Computed values

Formula; Symmetry; Case; Theory; Remark; Result
AlIn₅As₆; No. 157; (101̄0) surface, film thickness 6.4 Å; r²SCAN+D3(BJ); -; conduction band minimum below the vacuum level 4.11 eV
Fe₂Rb₄S₅; No. 2; neutral Cu interstitial, 44 atoms per supercell, pure elements as reference; HSE; "not the ground state; doubtful: it includes the strain energy of another functional's geometry"; energy of formation -1.37 eV
Ga₂NbZr₃C₂; No. 156; -; GGA-PBEsol; without LO-TO splitting; maximum zone-center phonon frequency (no LO-TO splitting) 601 cm-1
CaSn2S5; Pmmn; sheet, 3 layers; r²SCAN+D3(BJ); -; m_e* 0.30 m_e
Ti₂ZrN₄; No. 63; -; GGA-PBEsol; -; "near-Fermi-level density of states (DOS, window half-width ≈ 0.4 eV) 0.103 states/eV per atom; Hill-averaged shear modulus G_H 167.9 GPa; aggregate Young's modulus Y (VRH) 416.3 GPa; Poisson's ratio (Voigt–Reuss–Hill average) 0.240"
Nb₃B₂; No. 127; Nb-site Al (6-fold site), site fraction 1/18; GGA-PBEsol; -; near-Fermi-level density of states (DOS, window half-width ≈ 0.4 eV) 0.344 states/eV per atom
SnSiCo₆Ge₄; No. 191; -; PBEsol+DMFT; -; "largest persistent d-electron local moment in the paramagnet 0.093 Bohr magnetons; instantaneous d-shell moment (maximum over sites) 1.377 Bohr magnetons; mass enhancement m*/m 1.263"
CdSn₃S₄; No. 221; -; PET-MAD-S 1.6 (machine-learned potential); -; mean atomic volume 23.6 Å^3/atom
Ba₄N₂BrI; No. 12; -; GGA-PBEsol; doubtful: it relaxed to a cell whose proportions differ from the given one's by over 8%; m_e* 0.54 m_e
PtHf₂Se₃Te₃; No. 8; -; HSE06+D3; -; computed band gap 0.73 eV
SnGe₂Si₉; No. 8; Sn-site Pb, site fraction 1/4; GGA-PBEsol; doubtful: it relaxed to a cell whose proportions differ from the given one's by over 8%; substitution energy 0.79 eV
TaNbNi; Fddd; (010) surface, 8.4 Å film; MVS; -; near-Fermi-level density of states (DOS, window half-width ≈ 0.2 eV) 0.986 states/eV per atom
Cs2GeBr4ClI; I4mm; -; PET-OMat-S (machine-learned potential); -; "elastic modulus C44 4.09 GPa; Γ-point frequency of the computational cell's topmost phonon branch 265.5 cm-1; formation energy referenced to the I4mm phases of Cs₂GeCl₅I and Cs₂GeBr₅I 1.300 meV atom⁻¹; Poisson's ratio (Voigt–Reuss–Hill average) 0.289; longitudinal sound velocity v_l (polycrystalline) 1.768 km/s; isotropic aggregate V_S 0.963 km/s"
RhZnMgO₄; No. 74; Rh-site Ir, site fraction 1/4; GAM; -; "near-Fermi-level density of states (DOS, window half-width ≈ 0.4 eV) 0.496 states/eV per atom; spin polarisation of the electronic states near the Fermi level -30.79 %; total spin moment m_s of the cell 2.957 Bohr magnetons; maximum atom-resolved spin moment 0.913 Bohr magnetons"
InNbS₂; No. 187; (112̄0) surface, film thickness 6.6 Å; r²SCAN; -; "⟨d_NN⟩ 2.523 Å; film thickness (nucleus to nucleus) 5.156 Å; smallest interatomic separation 2.365 Å"
Y6ScAlN8; P2/m; neutral Y vacancy (site 1 of 4), 32-atom cell; DSH; -; "computed widest gap in the density of states around E_F 0.571 eV; computed E_gap (HOMO-LUMO) 0.000 eV; maximum atom-resolved spin moment 0.557 Bohr magnetons"